Calculated properties

Compound	System	Functional	Remark	Result
the reaction OSiO* → SiO* + O* on Si-terminated CoSi2(111)	-	rev-vdW-DF2	not checked against measurements	reaction energy (each species adsorbed separately) 1.18 eV
amorphous InGaZnO4	In atom (bonded to 6 O; 2.80 Å from the defect) at interstitial H (charge +1; as a hydroxyl; nearest metals Zn at 2.3 Å, Zn at 2.3 Å, Zn at 2.6 Å, Zn at 2.6 Å and In at 2.8 Å)	r2SCAN	such values missed their lab check, which had only other elements; a learned potential made the glass	quadrupole coupling C_Q of ¹¹⁵In -143 MHz; field-gradient asymmetry η 0.70
freestanding Hf0.5Zr0.5O2 membrane with (001) faces and 6 cation layers, derived from the polar oIII polymorph (Pca2_1)	polar axis c, Hf and Zr in alternate planes, 1×2 cell, with 2 × (OH⁻ added on the positive face and H⁺ added on the negative face), doped with 1 Ti for Hf per 53 Å² cell, dopants in the outermost cation layer at the polarization's positive face	r2SCAN on r2SCAN+rVV10 geometries	not checked against measurements; sensitive to the arrangement of H	change on doping in the vacuum-level step (polarization's positive face minus polarization's negative face) -0.10 eV
baddeleyite (zirconium(IV) oxide)	C_{O}-H_{i} pair, charge +3, at a 3-fold site of O, C1 symmetry, local vibrational mode: the highest of 5, mainly a stretch of C-H	RPBE at r2SCAN's lattice	-	harmonic wavenumber 3063 cm-1
Th3P4-type La3Te4	relaxed using the r2SCAN functional	PBEsol + Boltzmann transport with a constant relaxation time	the same calculation in r2SCAN missed its lab check on Hall coefficients for a constant mean free path; without dispersion, so weakly bound layers or chains may lie too far apart	ordinary weak-field Hall coefficient at 295 K (negative if electron-like) -15.8 ×10⁻¹⁰ m³/C
the gas-phase reaction CoCp(CO)(NCMe) → CoCp(CO) + MeCN	NCMe: acetonitrile	PBE0-D3(BJ)	a ground state's spin is unsure	Co-N distance to the leaving ligand in the reactant 1.818 Å; total Wiberg-Mayer bond order to the leaving ligand 0.50; relaxed force constant of the bond that breaks 227 N/m; Bader charge on the leaving ligand in the reactant -0.05 e; electronic dissociation energy to unrelaxed fragments 73 kJ/mol
HF on GaN(10-10) with every top Ga capped by one OH and every top N capped by one H	adsorbed as the whole molecule, 1.01 per square nanometre	r2SCAN+rVV10	-	net Bader charge on the adsorbate -0.09 e; vacuum level shift on adsorption 0.29 eV
aqueous conversion of [Zr(H2PO4)(OH)(H2O)6]²⁺ (dodecahedral, singlet, ligand bound by 1 phosphoryl O, protonated at phosphoryl O ×2) to [Zr(HPO4)(H2O)6]²⁺ (dodecahedral, singlet, ligand bound by 2 phosphoryl O, protonated at phosphoryl O)	balanced by liquid water; ligand, in any protonation state: phosphate	ωB97M-V/SMD//B3LYP-D4 with no outer waters	not checked against measurements	standard Gibbs energy change at 25 °C -8.4 kJ/mol